Task: estimate the DFT-LDA result for perovskite BaTiO₃ with 1 Sc and 1 Nb both substituting for Ti per 8 formula units (lowest arrangement found, stress-free, space group Cm, pseudocubic axes a ≤ b ≤ c, single domain at 0 K and fixed strain) (remark: the same calculation in r2SCAN+rVV10 missed its lab check; the cell is polar, so this may be a frozen ferroelectric's response).
Answer: mean static permittivity 76.8, static permittivity along a 95.3, static permittivity along b 95.3 and static permittivity along c 39.9